First-principles data

* B1 BaTe: GGA-PBEsol shear modulus (Hill average) 17.88 GPa, Young's modulus (Hill average) 45.27 GPa, elastic constant C11 78.77 GPa, elastic constant C12 8.98 GPa, elastic constant C44 11.03 GPa, Poisson's ratio (Hill average) 0.266
* Ba2IrH5 (I4mm): PET-OMAD-S (machine-learned potential) shear modulus (Hill average) 22.33 GPa, Young's modulus (Hill average) 55.60 GPa, elastic constant C11 58.26 GPa, elastic constant C12 32.64 GPa, elastic constant C13 19.06 GPa, elastic constant C33 68.67 GPa
* Hf3Zr3C (P1): PET-MAD-S 1.6 (machine-learned potential) shear modulus (Hill average) 58.02 GPa, Young's modulus (Hill average) 144.1 GPa, highest zone-centre vibration of the computed cell 523.7 cm⁻¹, energy of mixing from Hf6C and Zr6C in the P-31m structure -0.077 meV/atom, Poisson's ratio (Hill average) 0.242, longitudinal speed of sound in a polycrystal 4.259 km/s
* Sn2Cd4SeTe5 (P3m1): GGA-PBEsol shear modulus (Hill average) 23.17 GPa, Young's modulus (Hill average) 60.93 GPa, elastic constant C11 83.70 GPa, elastic constant C12 39.57 GPa, elastic constant C13 42.09 GPa, elastic constant C33 78.97 GPa
* Pd3Al (P63/mmc): EAM (force field) shear modulus (Hill average) 39.82 GPa, Young's modulus (Hill average) 109.5 GPa, elastic constant C11 218.8 GPa, elastic constant C12 129.7 GPa, elastic constant C13 99.49 GPa, elastic constant C33 222.2 GPa
* Ga2Al3P5 (C2): r²SCAN shear modulus (Hill average) 54.17 GPa, Young's modulus (Hill average) 135.3 GPa, Poisson's ratio (Hill average) 0.249, Vickers hardness (empirical estimate) 8.180 GPa, longitudinal speed of sound in a polycrystal 7.286 km/s
* SrMg3O4 (Cmmm): PET-OMAD-S (machine-learned potential) shear modulus (Hill average) 79.46 GPa, Young's modulus (Hill average) 198.0 GPa, Poisson's ratio (Hill average) 0.246, longitudinal speed of sound in a polycrystal 7.567 km/s, transverse speed of sound in a polycrystal 4.391 km/s, elastic Debye temperature 646.3 K
* Ca4PBiBrCl (P2/m): SevenNet-0+D3(BJ) (machine-learned potential) shear modulus (Hill average) 12.70 GPa, Young's modulus (Hill average) 33.75 GPa, highest zone-centre vibration of the computed cell 297.5 cm⁻¹, Poisson's ratio (Hill average) 0.329, longitudinal speed of sound in a polycrystal 3.621 km/s, transverse speed of sound in a polycrystal 1.828 km/s
* CaSnSSe (Pmm2): PET-OMat-S (machine-learned potential) shear modulus (Hill average) 24.55 GPa, Young's modulus (Hill average) 61.72 GPa, Poisson's ratio (Hill average) 0.257, longitudinal speed of sound in a polycrystal 4.184 km/s, transverse speed of sound in a polycrystal 2.393 km/s, elastic Debye temperature 266.8 K
* Mg4CoNiO6 (C2/m): rigid-ion Morse (force field) shear modulus (Hill average) 102.0 GPa, Young's modulus (Hill average) 255.2 GPa, highest zone-centre vibration of the computed cell 704.4 cm⁻¹, energy of mixing from Mg2NiO3 and Mg2CoO3 in the P-3m1 structure 0.225 meV/atom, Poisson's ratio (Hill average) 0.251, longitudinal speed of sound in a polycrystal 8.218 km/s
* In5AlP4As2 (P3m1): GGA-PBEsol shear modulus (Hill average) 31.53 GPa, Young's modulus (Hill average) 81.47 GPa, elastic constant C11 113.4 GPa, elastic constant C12 44.12 GPa, elastic constant C13 37.09 GPa
* Li2MgHgAs2 (P-4m2): SOGGA shear modulus (Hill average) 32.11 GPa, Young's modulus (Hill average) 79.97 GPa, elastic constant C11 100.5 GPa, elastic constant C12 25.61 GPa, elastic constant C13 32.37 GPa, elastic constant C33 89.38 GPa